First-principles data

formula, symmetry, system, theory, remark, result, lab value
MnAl0.25Mg0.75Ge, "P4/nmm, #129", randomly mixed alloy, r2SCAN, -, mean atomic volume 17 Å³ per atom, -
MgZnSe2, I-42d, Li on Zn's site, r2SCAN+rVV10 with HSE06 band edges, further charges may be stable, 300 K emission peak width (FWHM) for capture of a CBM electron by the 0 charge state 0.43 eV, -
skutterudite Ru4CeP12(1 0 0) slab, -, "CeP4-terminated, with 4 P beneath, from the bulk band edges", r2SCAN, -, ionisation energy 4.8 eV, -
m-hafnium dioxide, -, interstitial F complexed with a Mg substitutional on Hf, r2SCAN, Mg_Hf–F_i(-1) can rearrange into a lower defect; Mg_Hf–F_i can rearrange into a lower defect; F_i can rearrange into a lower defect, "association energy ((Mg_Hf-F_i)′ from Mg_Hf^{×} + F_i′, > 0 is attractive) 1.62 eV", -
InCaF5, "C2/c, #15", Li substitutional on Ca, r2SCAN with HSE06 band edges, further charges may be stable, (0/−1) thermodynamic transition level above the valence band edge 2.99 eV; (0/−1) thermodynamic transition level below the conduction band edge 4.38 eV, -
B2 CoGa, Pm-3m, -, r2SCAN, -, formation energy from the elements -0.2 eV/atom, formation enthalpy = -71 kJ/mol (B2)
hafnium zirconate, "Pc, #7", "Mg substitutional on Hf complexed with a Ga substitutional on Hf, ordered alloy structure", HSE06, the host may rearrange around Ga_Hf–Mg_Hf(+2); the host may rearrange around Ga_Hf(+1); the host may rearrange around Mg_Hf(+1); a lower state of Mg_Hf(+1) may be missing, "association energy (Fermi level at the host's own trapped hole's level, > 0 is attractive) 0.91 eV", -
ZnMg3O4, "Pm-3m, #221", "F substitutional on O, Wyckoff position 3d (0.5, 0, 0)", r2SCAN with HSE06 band edges, -, (+1/0) thermodynamic transition level above the valence band edge 4.17 eV; (+1/0) thermodynamic transition level below the conduction band edge 0.03 eV, -
CuYCaS3(0 1 0) slab, "Cmcm, #63", "Ca-terminated, with 2 S beneath, from the bulk band edges", r2SCAN, -, ionisation energy 3.5 eV, -
Zn2Si2AsP3, "C2, #5", interstitial H, r2SCAN with HSE06 band edges, -, (+1/−1) thermodynamic transition level above the valence band edge 1.15 eV; (+1/−1) thermodynamic transition level below the conduction band edge 0.75 eV, -
MgCdS2, P-4m2, "(112) surface, ending in MgCdS2 over MgCdS2", r2SCAN, -, Δz of surface S (positive away from the slab center) 0.11 Å; Δz of surface Cd (positive away from the slab center) -0.42 Å; Δz of surface Mg (positive away from the slab center) -0.39 Å, -
B2 CdLa(1 1 0) slab, -, "CdLa-terminated, with CdLa beneath", r2SCAN, -, WF 3.1 eV, -